Calculated properties

Compound & Symmetry & Case & Functional & Density of states within about 0.2 eV of the Fermi energy [states/eV per atom] \\
\hline
(101)-oriented tetragonal Mg2NbPd3 surface & P4/mmm, #123 & thickness t = 11.3 Å & r²SCAN & 0.554 \\